Simulation summary

## Li2EuGeS4 in I-42m
PBE results
highest magnetic moment on any atom: 6.82 μ_B
μ_0M_s: 0.00 T
E(lowest non-FM order) − E(FM): -1 meV per magnetic atom

## CrTiF5 in C2/c
r²SCAN results
net magnetization: 0.00 μB per atom
expt.: saturation moment per atom 0.254 μB (spontaneous, extrapolated to 0 K)